{"formula": "KTaSe2", "sg": "P63/mmc", "xc": "HSE06", "theoretical direct gap E_g^dir [eV]": 1.40, "theoretical band gap with SOC [eV]": 1.04}
{"formula": "CoCuGe2La2N2", "sg": "P-4m2, no. 115", "xc": "PBEsol", "remark": "the magnetic order is undecided", "maximum local magnetic moment [μB]": 0.57, "magnetisation μ_0M [T]": 0.00, "abs(P(E_F)) [%]": 0.00, "magnetic energy difference ΔE = E_other − E_FM (lowest-energy other order) [meV per magnetic atom]": -2}
{"formula": "AlBr3Tb3", "sg": "Pm-3m, no. 221", "xc": "r2SCAN+rVV10", "density ρ [g/cm3]": 6.31, "E_compound − E_competing phases [meV/atom]": 32, "D(E_F) [per eV per atom]": 0.17}
{"formula": "Al7GaLa7O24Sr", "sg": "R3, no. 146", "case": "neutral oxygen-site vacancy (VO)", "xc": "r2SCAN", "ΔM_tot per vacancy [μB]": 0.00}
{"formula": "Ni2Pt3Sr", "sg": "P6/mmm, no. 191", "xc": "r2SCAN", "maximum local magnetic moment [μB]": 0.54, "magnetisation μ_0M [T]": 0.00, "abs(P(E_F)) [%]": 0.00, "magnetic energy difference ΔE = E_other − E_FM (lowest-energy other order) [meV per magnetic atom]": -17}
{"formula": "Bi2Na2O10Ti3", "sg": "Pc, no. 7", "case": "(0 1 0) surface, against: CdTe", "xc": "HSE06, as a correction to r2SCAN+rVV10", "remark": "a learned potential puts a cut that couldn't be used 0.40 J/m² lower", "ionization energy (HSE06) [eV]": 6.67, "EA (HSE06) [eV]": 2.64}
{"formula": "BaBiZr", "sg": "I4/mmm, no. 139", "xc": "r2SCAN+rVV10", "net spin moment [μB per atom]": 0.00}
{"formula": "(NH4)7Li(NH3)(IO4)8", "sg": "P1", "xc": "HSE06+D3", "density ρ [g/cm3]": 3.08}
{"formula": "Al2H4P4Zn", "sg": "I-4, no. 82", "xc": "HSEsol", "theoretical VBM–CBM gap [eV]": 2.95}
{"formula": "Ba3S3SeSn", "sg": "R3m, no. 160", "case": "(11-20) surface", "xc": "r2SCAN", "γ_surf [J/m²]": 0.39}
{"formula": "1T-GeTe2", "sg": "P-3m1", "xc": "r2SCAN+rVV10", "density ρ [g/cm3]": 6.39, "atomisation energy per atom [eV per atom]": 2.92, "D(E_F) [per eV per atom]": 0.609}
{"formula": "F2GaH2N", "sg": "Cc, no. 9", "xc": "r2SCAN", "electron DOS mass [m_e]": 0.47, "valence-band DOS effective mass [m_e]": 4.10, "minimum energy separation to the next conduction band for states near the CBM [eV]": 4.19, "smallest principal value of the conduction-band effective mass tensor [m_e]": 0.42, "electron effective mass in the heaviest direction [m_e]": 0.51, "abs(E_c↑ − E_c↓) [eV]": 0.00}
{"formula": "NbO6SmSr2", "sg": "P2_1/c, no. 14", "xc": "r2SCAN", "density ρ [g/cm3]": 5.88, "E_compound − E_competing phases [meV/atom]": -10}
{"formula": "hexagonal lanthanum oxide", "case": "(01-11) surface", "xc": "r2SCAN", "adsorption energy of the undissociated H2 molecule with the r²SCAN meta-GGA [eV]": -0.09}
{"formula": "Ag2IrLiMg2", "sg": "P-3m1, no. 164", "xc": "r2SCAN", "formation energy [eV per atom]": -0.20}
{"formula": "Cu3OTi3", "sg": "Fd-3m, no. 227", "xc": "r2SCAN", "net spin moment [μB per atom]": 0.20}